Simulation summary

When Y3Ir intermetallic (Pnma) (geometry optimized at the r²SCAN level, axis convention c < a < b) is calculated with r²SCAN+SOC + Boltzmann transport with a constant relaxation time (remark: the same calculation in r2SCAN missed its lab check on Hall coefficients for a constant mean free path; a component's sign depends on the scattering that is assumed), the ordinary weak-field Hall coefficient at 295 K (negative if electron-like) (field along a) is -5.73 ×10⁻¹⁰ m³/C, the ordinary weak-field Hall coefficient at 295 K (negative if electron-like) (field along b) is -7.70 ×10⁻¹⁰ m³/C, the ordinary weak-field Hall coefficient at 295 K (negative if electron-like) (field along c) is 3.98 ×10⁻¹⁰ m³/C and the ordinary weak-field Hall coefficient at 295 K (negative if electron-like) (averaged over directions) is -3.15 ×10⁻¹⁰ m³/C.